Calculations on a (010)-oriented surface of SnSi3CGe3 (#8) (3.8 Å thick film) with DFT-PBEsol yield a valence band maximum below the vacuum level of 4.94 eV.

With PBE+D3, we obtain for a (100)-oriented surface of beta-Ga2O3 (#12) (6.0 Å thick film) a valence band maximum below the vacuum level of 7.08 eV.